Ca<sub>6</sub>RuO<sub>8</sub> (space group No. 225) was studied in r²SCAN, where its largest atomic magnetic moment equals 1.18 μ_B and its J<sub>s</sub> equals 0.00 T.
Ni<sub>2</sub>CoV<sub>3</sub>(PO<sub>4</sub>)<sub>6</sub> (space group No. 146) was studied in r2SCAN+U (remark: the magnetic order is undecided), where its largest atomic magnetic moment equals 2.59 μ_B, its J<sub>s</sub> equals 0.11 T and its E(lowest non-FM order) − E(FM) equals -4 meV per magnetic atom.
Within r²SCAN, Gd(CN2)F (space group Cmcm) is found to have a largest atomic magnetic moment of 6.88 μ_B, a J<sub>s</sub> of 0.00 T and an E(lowest non-FM order) − E(FM) of -1 meV per magnetic atom.
Within r2SCAN+rVV10, Mn<sub>2</sub>TiSe<sub>6</sub> (space group No. 164) (remark: the magnetic order is undecided) is found to have a largest atomic magnetic moment of 3.27 μ_B, a J<sub>s</sub> of 0.36 T, an absolute spin polarisation at the Fermi level of 66 % and an E(lowest non-FM order) − E(FM) of 1 meV per magnetic atom.